DFT results

With r2SCAN with HSE06 band edges, we obtain for the point defect Mn_Al in Al2Se3 (No. 9) (4a position with (x, y, z) = (0, 0.07, 0)) a number of unpaired electrons (q = +1) of 3, a number of unpaired electrons (q = 0) of 4 and a number of unpaired electrons (q = -1) of 5. With HSE06, we obtain for the point defect La_Si in Si2ON2 (No. 36) a transition level ε(0/−) measured from the VBM of 1.95 eV and a transition level ε(0/−) measured down from the CBM of 4.64 eV. With r2SCAN, we obtain for PdAuBi2(0001) surface (No. 164) (top layer a half-occupied layer of Au, then Bi) a half the trace of the surface stress tensor (tensile positive) of 1.3 N/m. Calculations on Heusler Co2TaAl(110) surface (top layer Co2TaAl, then Co2TaAl) with r2SCAN yield a WF of 4.63 eV. With PBE0, we obtain for the (Be_Ga–V_Ga) defect complex in monoclinic Ga2O3 (remark: Be_Ga–v_Ga(0) can rearrange into a lower defect; Be_Ga–v_Ga can rearrange into a lower defect; v_Ga(+1) can rearrange into a lower defect; the host may rearrange around v_Ga(+1); v_Ga can rearrange into a lower defect) a pair binding energy for Be_Ga′ + V_Ga^{•} ⇌ (Be_Ga-V_Ga)^{×} (positive means attraction) of 0.23 eV. With r2SCAN with HSE06 band edges, we obtain for the point defect Nd_Zn in Zn2SiO4-II (at the chemical potential limit most favorable to the defect) a formation energy for E_F in the middle of the band gap of 0.63 eV. With r2SCAN with HSE06 band edges, we obtain for the point defect Mg_Nd in huntite-type NdGa3(BO3)4 (at the chemical potential limit most favorable to the defect) (remark: further charges may be stable) a formation energy for E_F in the middle of the band gap of -0.18 eV. With PBE0, we obtain for Ca on Al's site next to a vacancy of Al in wurtzite AlN (P63mc) (remark: the host may rearrange around Ca_Al–v_Al(0); Ca_Al–v_Al can rearrange into a lower defect; v_Al can rearrange into a lower defect) a pair binding energy for Ca_Al^{×} + V_Al^{×} ⇌ (Ca_Al-V_Al)^{×} (positive means attraction) of 1.49 eV.